First-principles data

We ran detailed balance with unit sticking on r²SCAN+rVV10//rev-vdW-DF2 on CH$_{3}$CH$_{2}$CH$_{3}$/Mo(111) (remark: the same calculation in rev-vdW-DF2 missed its lab check on binding energies) and found that its log10 of the rate constant for desorption in s⁻¹ at 200 °C is 10.3, its log10 of the rate constant for desorption in s⁻¹ at 300 °C is 11.1 and its log10 of the rate constant for desorption in s⁻¹ at 400 °C is 11.6.